Simulation summary

We ran r2SCAN ΔSCF on r2SCAN+rVV10 geometries on a C atom (bonded to 3 H and C; 1.8 Å above the adsorbate-free surface's top heavy atom) of intact adsorbed Hf(MeCp)2Me(OMe) on dried a-SiO₂ slab with a free OH coverage of 1.4 nm⁻² and strained Si exposed at the surface (coverage 0.69 per nm²) (remark: not checked against measurements; one small patch, and a learned potential made the glass; the surface is metastable, as it has a lower form) and found that its core-level C 1s binding-energy shift (relative to C bonded to 3 H and C in gaseous Hf(MeCp)2Me(OMe), 1.50 Å from its heavy neighbour) is -0.08 eV, its initial-state part of the C 1s shift (relative to C bonded to 3 H and C in gaseous Hf(MeCp)2Me(OMe), 1.50 Å from its heavy neighbour) is 0.59 eV and its final-state (screening) part of the C 1s shift (relative to C bonded to 3 H and C in gaseous Hf(MeCp)2Me(OMe), 1.50 Å from its heavy neighbour) is -0.67 eV.